First-principles data

ScAl3C3 (space group Pnma) | HSE06 under pressure (with r2SCAN's cells and pressures) | least direct HSE06 gap's slope with the logarithm of the volume 0.75 eV
Rb2K4CdP2Te (space group No. 166) | HSE06 under pressure (with r2SCAN's cells and pressures) | least direct HSE06 gap's slope with the logarithm of the volume -2.79 eV
Ag2SiO3 (space group No. 19) | HSE06 under pressure (with r2SCAN's cells and pressures) | least direct HSE06 gap's slope with the logarithm of the volume 0.11 eV